{"compound": "O12 Ti1 V4", "space_group": "P2_13", "system": "element: O", "method": "r2SCAN+U", "energy of a vacancy of O in a face [eV]": 0.26}
{"compound": "Cu3 Fe4 La1 O12", "space_group": "Im-3", "system": "element: O", "method": "r2SCAN+U", "energy of a vacancy of O in a face [eV]": 0.16}
{"compound": "Fe1 Li3 Mg2 O6", "space_group": "C2/m", "system": "element: O", "method": "r2SCAN+U", "energy of a vacancy of O in a face [eV]": 1.12}
{"compound": "O6 Tl2 W1", "space_group": "P2/c", "system": "element: O", "method": "r2SCAN+U", "energy of a vacancy of O in a face [eV]": 0.57}
{"compound": "Ca3 Fe1 O13 Rb1 Ta3", "space_group": "P2_1", "system": "element: O", "method": "r²SCAN", "energy of a vacancy of O in a face [eV]": 1.65}
{"compound": "Nb1 O8 Sr6", "space_group": "Fm-3m", "method": "r²SCAN", "energy of a vacancy of O in a face [eV]": 5.97}
{"compound": "Sm2NiMnO6", "space_group": "P21/c", "system": "element: O", "method": "r2SCAN+U", "energy of a vacancy of O in a face [eV]": 2.29}
{"compound": "Ni1 O6 W1 Y1", "space_group": "Pna2_1", "system": "element: O", "method": "r2SCAN+U", "energy of a vacancy of O in a face [eV]": 0.14}